Relaxed structures from a DFT study of Se on As's site at the As core of the 30° Shockley partial in GaAs (F-43m)

They can include metastable forms and reference structures, such as a clean host or a free molecule. Learned potentials proposed many of the starting structures, and made any amorphous part.

The defect in the dipole's cell (As287Ga288Se, charge +1), relaxed in r2SCAN:
576
Lattice="21.4436 -19.6645 0.9696 20.3312 19.6645 -0.8532 0 0 16.0337" pbc="T T T"
As 12.495 9.408 -0.36
Ga 28.722 10.209 -0.287
As 17.197 6.134 -0.183
As 24.152 6.121 -0.153
Ga 19.519 6.941 -0.151
Ga 26.459 6.931 -0.206
As 19.489 9.394 -0.164
As 26.424 9.386 -0.21
Ga 14.83 10.217 -0.233
Ga 21.805 10.205 -0.158
As 14.856 12.677 -0.206
Ga 24.111 13.476 -0.15
As 21.916 2.851 -0.072
Ga 17.267 3.684 -0.118
Ga 24.221 3.668 -0.099
As 21.804 12.661 -0.122
Ga 17.187 13.489 -0.132
As 24.132 15.931 -0.075
Ga 22.031 0.399 0.044
As 17.251 15.944 -0.046
Ga 19.58 16.779 -0.019
As 12.967 -0.433 0.141
Ga 15.231 0.421 0.052
Ga 26.863 -2.86 0.236
Ga 13.093 -2.873 0.276
As 31.644 -3.586 0.394
Ga 10.719 -6.398 0.471
Ga 31.624 -6.067 0.494
Se 10.756 -3.889 0.483
As 8.372 -7.008 0.596
Ga 6.085 -2.89 0.722
Ga 34 -2.807 0.861
As 6.138 -0.422 0.862
Ga 3.895 0.448 0.968
As 41.224 -0.422 1.1
Ga 38.933 0.413 1.161
As 4.218 2.887 1.204
As 34.163 -0.365 1.279
Ga 6.579 3.688 1.266
As 6.636 6.144 1.368
Ga 34.488 3.745 1.505
As 34.526 6.189 1.536
Ga 8.981 6.932 1.557
Ga 11.329 10.256 1.617
As 11.429 2.813 1.684
As 32.19 2.993 1.675
As 13.69 6.133 1.721
Ga 29.908 6.988 1.671
As 29.89 9.432 1.695
As 9.591 -0.613 1.762
Ga 13.748 3.679 1.799
Ga 27.681 3.673 1.849
As 27.622 6.131 1.79
Ga 16.02 6.948 1.806
As 16.002 9.403 1.785
As 22.96 9.387 1.842
Ga 18.327 10.214 1.838
Ga 25.268 10.195 1.805
As 25.256 12.649 1.836
As 18.436 2.858 1.91
As 25.383 2.853 1.909
Ga 20.75 3.671 1.92
As 20.681 6.123 1.861
Ga 22.994 6.933 1.852
As 18.34 12.67 1.875
Ga 20.658 13.488 1.894
As 23.221 -0.421 2.047
As 30.043 -0.41 1.954
Ga 25.523 0.4 2.008
As 20.708 15.943 1.978
Ga 23.02 16.778 1.961
As 16.281 -0.411 2.115
Ga 11.777 0.408 2.09
Ga 18.584 0.412 2.068
As 18.729 -16.788 2.209
Ga 21.04 -15.956 2.176
As 21.044 -3.686 2.189
Ga 16.417 -2.861 2.211
Ga 23.358 -2.871 2.191
As 21.105 -13.502 2.251
Ga 16.498 -12.672 2.312
Ga 23.425 -12.683 2.261
As 16.503 -10.22 2.336
As 23.449 -10.227 2.288
Ga 18.813 -9.407 2.29
Ga 25.774 -9.414 2.332
As 18.791 -6.953 2.273
As 25.768 -6.958 2.305
Ga 14.169 -6.167 2.346
Ga 21.105 -6.138 2.256
As 14.112 -3.71 2.315
As 28.053 -3.68 2.284
Ga 30.374 -2.823 2.32
Ga 28.094 -6.136 2.377
Ga 32.17 0.652 2.377
As 30.45 -10.258 2.483
Ga 11.873 -9.449 2.464
As 11.866 -6.99 2.505
As 32.794 -6.934 2.535
Ga 9.502 -2.956 2.494
Ga 7.225 -6.215 2.629
As 7.227 -3.767 2.668
Ga 35.136 -6.149 2.757
As 35.191 -3.692 2.843
Ga 7.478 0.42 2.756
Ga 37.546 -2.889 2.938
As 2.831 -0.423 2.978
Ga 0.545 0.423 3.037
As 37.79 -0.435 3.147
Ga 35.507 0.366 3.244
As 7.797 2.829 3.259
As 35.616 2.857 3.46
Ga 10.171 3.591 3.611
As 10.164 6.074 3.594
Ga 33.377 6.988 3.559
As 12.495 9.407 3.649
Ga 31.083 3.843 3.689
As 31.049 6.26 3.679
Ga 12.494 6.934 3.7
Ga 28.732 10.212 3.721
As 14.93 2.859 3.847
As 28.841 2.858 3.841
As 17.192 6.128 3.826
Ga 26.464 6.941 3.8
As 19.49 9.394 3.844
As 26.429 9.394 3.798
Ga 14.828 10.222 3.777
As 14.847 12.684 3.806
As 21.919 2.852 3.933
Ga 17.259 3.676 3.895
Ga 24.222 3.667 3.908
As 24.159 6.121 3.854
Ga 19.515 6.939 3.858
Ga 21.807 10.208 3.851
As 21.815 12.666 3.885
Ga 17.179 13.49 3.882
Ga 24.125 13.485 3.86
As 24.176 15.945 3.932
Ga 22.065 0.402 4.041
Ga 28.914 0.377 3.979
As 17.234 15.945 3.975
Ga 19.56 16.777 3.996
As 19.768 -0.417 4.063
As 26.628 -0.424 4.056
Ga 15.067 0.419 4.09
As 22.183 -16.781 4.173
Ga 17.577 -15.964 4.231
Ga 24.51 -15.95 4.185
As 17.574 -3.689 4.214
As 24.531 -3.693 4.219
Ga 19.88 -2.867 4.181
As 12.738 -0.426 4.207
As 17.639 -13.504 4.299
As 24.583 -13.496 4.268
Ga 19.948 -12.683 4.264
Ga 26.914 -12.684 4.331
As 19.965 -10.226 4.292
As 26.95 -10.223 4.35
Ga 15.35 -9.415 4.35
Ga 22.282 -9.411 4.289
As 15.328 -6.964 4.341
As 22.266 -6.956 4.27
Ga 17.634 -6.141 4.277
Ga 24.587 -6.146 4.294
Ga 12.945 -2.869 4.308
Ga 26.85 -2.868 4.252
As 13.048 -10.237 4.437
As 29.299 -6.934 4.408
As 31.661 -3.584 4.399
Ga 29.285 -9.406 4.459
Ga 10.659 -6.155 4.499
Ga 31.63 -6.066 4.5
As 10.649 -3.672 4.514
As 8.378 -7.001 4.612
Ga 6.157 -2.897 4.736
As 6.412 -0.437 4.825
Ga 34.041 -2.845 4.854
Ga 4.082 0.421 4.941
Ga 32.256 0.648 4.86
As 41.152 -0.423 5.13
Ga 38.863 0.416 5.203
As 4.247 2.876 5.202
As 34.38 -0.431 5.275
Ga 6.594 3.68 5.261
As 6.647 6.14 5.364
Ga 34.51 3.753 5.484
As 34.533 6.195 5.543
As 32.228 2.974 5.637
Ga 8.986 6.933 5.558
Ga 11.329 10.258 5.625
As 11.387 2.791 5.716
As 13.679 6.117 5.735
Ga 29.901 6.998 5.71
As 29.888 9.437 5.716
Ga 13.727 3.656 5.817
Ga 27.671 3.678 5.827
As 27.616 6.135 5.798
Ga 16.012 6.939 5.814
As 15.999 9.397 5.79
Ga 18.326 10.209 5.845
Ga 25.267 10.192 5.815
As 30.244 -0.353 5.947
As 18.441 2.859 5.916
As 25.375 2.852 5.919
Ga 20.753 3.671 5.927
As 20.683 6.123 5.868
Ga 22.995 6.932 5.858
As 22.959 9.384 5.85
As 25.253 12.643 5.851
As 18.343 12.665 5.879
Ga 20.661 13.487 5.897
Ga 18.6 0.412 6.041
Ga 25.484 0.399 6.047
As 20.716 15.943 5.976
Ga 23.029 16.783 5.955
As 16.306 -0.417 6.061
As 23.193 -0.424 6.074
As 18.715 -16.785 6.222
Ga 21.029 -15.954 6.188
As 21.038 -3.687 6.202
Ga 16.414 -2.868 6.209
Ga 23.351 -2.874 6.202
As 21.1 -13.499 6.261
Ga 16.503 -12.667 6.318
Ga 23.419 -12.675 6.271
As 16.502 -10.216 6.347
As 23.45 -10.22 6.297
Ga 18.811 -9.404 6.301
Ga 25.777 -9.407 6.342
As 18.786 -6.951 6.286
As 25.776 -6.949 6.313
Ga 14.161 -6.161 6.346
Ga 21.1 -6.139 6.268
As 14.121 -3.707 6.285
As 28.076 -3.661 6.288
Ga 30.402 -2.786 6.318
Ga 11.623 0.396 6.279
Ga 11.873 -9.449 6.442
As 11.865 -7.005 6.441
Ga 28.105 -6.122 6.384
As 30.452 -10.257 6.489
As 32.791 -6.932 6.546
Ga 7.219 -6.217 6.641
Ga 9.512 -3.002 6.639
As 7.221 -3.776 6.72
Ga 35.131 -6.146 6.777
As 35.176 -3.687 6.879
As 2.869 -0.415 6.917
Ga 37.526 -2.876 6.959
Ga 0.578 0.424 6.993
Ga 7.347 0.442 6.954
As 37.706 -0.416 7.203
As 9.514 -0.609 7.259
Ga 35.41 0.445 7.335
As 7.757 2.858 7.288
As 35.599 2.904 7.481
Ga 10.146 3.612 7.631
As 10.155 6.088 7.605
Ga 33.37 6.991 7.567
Ga 31.085 3.723 7.675
As 31.069 6.177 7.677
Ga 12.49 6.939 7.708
As 12.496 9.41 7.656
Ga 28.719 10.217 7.73
As 28.813 2.881 7.839
As 17.198 6.135 7.833
Ga 26.456 6.93 7.811
As 26.424 9.383 7.807
Ga 14.831 10.218 7.784
As 14.857 12.678 7.811
Ga 29.001 0.437 7.912
As 21.915 2.85 7.945
As 14.951 2.857 7.852
Ga 17.266 3.686 7.899
Ga 24.22 3.667 7.918
As 24.151 6.119 7.864
Ga 19.519 6.942 7.866
As 19.489 9.395 7.853
Ga 21.805 10.206 7.859
As 21.804 12.661 7.895
Ga 17.188 13.489 7.885
Ga 24.11 13.477 7.867
As 24.136 15.931 7.944
As 26.7 -0.412 8.032
As 17.253 15.945 7.972
Ga 19.583 16.78 8
As 19.726 -0.415 8.081
Ga 15.219 0.421 8.069
Ga 22.029 0.399 8.061
As 22.191 -16.782 8.172
Ga 17.577 -15.958 8.247
Ga 24.518 -15.952 8.183
As 17.562 -3.684 8.226
As 24.54 -3.686 8.224
Ga 19.868 -2.865 8.193
As 12.973 -0.451 8.158
As 17.637 -13.499 8.31
As 24.586 -13.498 8.267
Ga 19.947 -12.681 8.275
Ga 26.92 -12.693 8.333
As 19.967 -10.225 8.3
Ga 22.284 -9.408 8.298
As 22.271 -6.954 8.277
Ga 17.62 -6.138 8.288
Ga 24.593 -6.14 8.301
Ga 12.987 -2.91 8.302
Ga 26.861 -2.86 8.252
As 13.027 -10.221 8.447
As 26.951 -10.23 8.356
Ga 15.336 -9.412 8.36
As 15.312 -6.958 8.351
As 29.295 -6.937 8.417
As 31.644 -3.586 8.411
Ga 29.284 -9.409 8.466
Ga 10.724 -6.306 8.488
Ga 31.624 -6.067 8.511
As 10.759 -3.896 8.497
As 8.39 -7.012 8.613
Ga 6.094 -2.896 8.741
Ga 34 -2.807 8.877
As 6.137 -0.423 8.88
Ga 3.898 0.447 8.986
As 41.224 -0.422 9.118
Ga 38.933 0.413 9.178
As 4.218 2.888 9.221
As 34.163 -0.365 9.296
Ga 6.577 3.692 9.283
As 6.636 6.147 9.385
Ga 34.488 3.747 9.523
As 34.524 6.192 9.554
Ga 8.981 6.934 9.573
Ga 11.329 10.257 9.634
As 11.429 2.816 9.698
As 32.19 2.994 9.691
As 13.691 6.135 9.738
Ga 29.907 6.988 9.687
As 29.89 9.43 9.709
As 9.583 -0.616 9.784
Ga 13.746 3.682 9.813
As 27.621 6.13 9.806
Ga 16.02 6.949 9.822
As 16.002 9.404 9.802
Ga 25.268 10.197 9.819
As 18.436 2.859 9.926
As 25.383 2.852 9.926
Ga 20.749 3.671 9.936
Ga 27.68 3.673 9.866
As 20.681 6.123 9.878
Ga 22.993 6.933 9.869
As 22.96 9.387 9.859
Ga 18.328 10.215 9.855
As 25.259 12.65 9.851
As 18.34 12.67 9.892
Ga 20.659 13.488 9.91
As 30.043 -0.41 9.971
Ga 25.522 0.399 10.025
As 20.712 15.944 9.996
Ga 23.026 16.777 9.978
As 16.282 -0.412 10.127
As 23.22 -0.422 10.064
Ga 11.766 0.406 10.086
Ga 18.582 0.412 10.085
As 18.729 -16.787 10.225
Ga 21.04 -15.956 10.193
As 21.043 -3.686 10.205
Ga 16.414 -2.863 10.23
Ga 23.357 -2.872 10.208
As 21.105 -13.501 10.267
Ga 16.496 -12.67 10.329
Ga 23.425 -12.683 10.277
As 23.449 -10.227 10.305
Ga 18.811 -9.406 10.307
Ga 25.774 -9.414 10.348
As 18.788 -6.952 10.289
As 25.768 -6.958 10.322
Ga 21.102 -6.138 10.273
As 14.12 -3.704 10.317
As 28.052 -3.68 10.3
Ga 30.374 -2.823 10.337
As 16.501 -10.218 10.351
Ga 14.156 -6.158 10.367
Ga 28.094 -6.136 10.394
Ga 9.547 -3.003 10.422
Ga 32.17 0.653 10.393
As 30.45 -10.256 10.5
Ga 11.873 -9.447 10.483
As 11.862 -7.001 10.51
As 32.794 -6.933 10.552
Ga 7.226 -6.204 10.627
As 7.249 -3.759 10.688
Ga 35.136 -6.148 10.774
Ga 7.493 0.422 10.763
As 35.191 -3.691 10.859
Ga 37.546 -2.888 10.954
As 2.832 -0.423 10.995
Ga 0.546 0.423 11.055
As 37.791 -0.435 11.164
Ga 35.507 0.366 11.261
As 7.795 2.832 11.275
As 35.616 2.857 11.477
Ga 10.167 3.594 11.621
As 10.164 6.076 11.611
Ga 33.377 6.988 11.579
Ga 31.083 3.843 11.706
As 31.049 6.259 11.696
Ga 12.494 6.935 11.716
As 12.495 9.408 11.666
Ga 28.732 10.211 11.732
As 17.192 6.128 11.843
Ga 26.464 6.941 11.815
As 26.429 9.394 11.813
Ga 14.828 10.223 11.793
As 14.848 12.684 11.823
As 14.93 2.86 11.861
As 21.919 2.852 11.95
As 28.841 2.858 11.858
Ga 17.259 3.676 11.911
Ga 24.222 3.667 11.925
As 24.159 6.121 11.87
Ga 19.515 6.939 11.875
As 19.491 9.394 11.861
Ga 21.808 10.209 11.867
As 21.816 12.666 11.902
Ga 17.179 13.49 11.899
Ga 24.127 13.485 11.872
Ga 28.914 0.376 11.996
As 17.234 15.945 11.991
As 24.185 15.945 11.952
Ga 19.561 16.777 12.012
As 19.769 -0.417 12.079
As 26.628 -0.424 12.073
Ga 15.068 0.419 12.099
Ga 22.065 0.402 12.058
As 22.183 -16.781 12.19
Ga 17.577 -15.964 12.248
Ga 24.51 -15.95 12.201
As 17.579 -3.69 12.23
As 24.531 -3.693 12.235
Ga 19.883 -2.867 12.201
As 12.739 -0.428 12.207
As 17.639 -13.504 12.315
As 24.583 -13.496 12.285
Ga 19.948 -12.684 12.28
Ga 26.914 -12.683 12.348
As 19.965 -10.227 12.308
Ga 22.282 -9.411 12.305
As 22.266 -6.957 12.286
Ga 17.635 -6.142 12.295
Ga 24.588 -6.146 12.311
Ga 12.947 -2.87 12.3
Ga 26.85 -2.868 12.269
As 26.951 -10.223 12.367
Ga 15.35 -9.416 12.368
As 15.329 -6.965 12.354
As 29.299 -6.934 12.425
As 31.66 -3.584 12.416
As 13.047 -10.237 12.456
Ga 29.285 -9.406 12.476
Ga 10.661 -6.154 12.494
Ga 31.63 -6.066 12.517
As 10.65 -3.672 12.512
As 8.379 -7.002 12.614
Ga 6.17 -2.9 12.739
As 6.416 -0.438 12.834
Ga 34.041 -2.845 12.87
Ga 32.256 0.647 12.877
Ga 4.085 0.42 12.957
As 41.152 -0.423 13.147
Ga 38.863 0.416 13.22
As 4.248 2.875 13.219
As 34.38 -0.432 13.292
Ga 6.594 3.68 13.276
As 6.647 6.139 13.382
Ga 34.51 3.75 13.501
As 34.534 6.193 13.561
Ga 8.986 6.933 13.574
Ga 11.329 10.258 13.642
As 11.386 2.794 13.729
As 32.228 2.973 13.654
Ga 29.902 6.997 13.726
As 29.887 9.438 13.729
Ga 13.728 3.656 13.831
Ga 27.672 3.678 13.844
As 13.679 6.116 13.751
As 27.617 6.135 13.814
Ga 16.012 6.938 13.83
As 15.998 9.396 13.807
Ga 25.268 10.191 13.828
As 18.441 2.859 13.932
As 25.376 2.853 13.936
Ga 20.754 3.671 13.943
As 20.683 6.123 13.885
Ga 22.995 6.932 13.874
As 22.959 9.385 13.867
Ga 18.326 10.208 13.862
As 25.252 12.643 13.866
As 18.343 12.665 13.896
Ga 20.661 13.487 13.913
As 30.244 -0.353 13.964
As 20.716 15.943 13.992
Ga 23.028 16.784 13.969
As 16.307 -0.418 14.074
As 23.194 -0.424 14.091
Ga 18.602 0.411 14.057
Ga 25.485 0.399 14.064
As 18.715 -16.786 14.238
Ga 21.03 -15.954 14.204
As 21.041 -3.687 14.22
Ga 16.425 -2.866 14.224
Ga 23.354 -2.874 14.22
As 21.1 -13.499 14.278
Ga 16.504 -12.669 14.335
Ga 23.42 -12.676 14.288
As 23.45 -10.221 14.313
Ga 18.814 -9.406 14.318
As 18.79 -6.953 14.302
As 25.776 -6.949 14.33
Ga 21.103 -6.14 14.285
As 14.124 -3.717 14.28
As 28.076 -3.661 14.305
Ga 30.403 -2.786 14.336
Ga 11.636 0.398 14.271
As 16.505 -10.218 14.363
Ga 25.777 -9.407 14.359
As 11.868 -6.995 14.445
Ga 14.175 -6.172 14.365
Ga 28.106 -6.122 14.401
As 30.451 -10.258 14.507
Ga 11.873 -9.453 14.462
As 32.791 -6.932 14.563
Ga 7.22 -6.228 14.636
Ga 9.486 -2.966 14.58
As 7.222 -3.785 14.744
Ga 35.13 -6.146 14.794
As 35.176 -3.688 14.896
As 2.87 -0.415 14.933
Ga 37.526 -2.877 14.975
Ga 0.578 0.424 15.01
Ga 7.342 0.436 14.962
As 37.706 -0.417 15.22
As 9.525 -0.605 15.276
As 7.76 2.851 15.303
Ga 35.41 0.444 15.352
As 35.6 2.902 15.498
Ga 10.147 3.609 15.647
As 10.155 6.085 15.622
Ga 33.371 6.988 15.584
Ga 31.086 3.723 15.692
As 31.069 6.178 15.694
Ga 12.49 6.937 15.725
Ga 29.001 0.437 15.929
As 14.95 2.855 15.869
As 28.814 2.882 15.856
As 26.701 -0.412 16.049
As 19.727 -0.415 16.098
As 22.191 -16.782 16.189
Ga 24.518 -15.953 16.198
As 17.564 -3.685 16.243
As 24.542 -3.686 16.242
Ga 19.872 -2.865 16.21
Ga 17.578 -15.959 16.264
As 17.638 -13.501 16.327
As 24.586 -13.499 16.285
Ga 19.949 -12.682 16.292
Ga 26.92 -12.694 16.35
As 19.969 -10.226 16.317
Ga 22.286 -9.409 16.315
As 22.273 -6.954 16.295
Ga 17.629 -6.14 16.305
Ga 24.594 -6.14 16.318
As 26.952 -10.231 16.374
Ga 15.341 -9.42 16.377
As 15.321 -6.964 16.368
As 29.295 -6.937 16.434
As 13.029 -10.222 16.464
Ga 29.284 -9.41 16.484
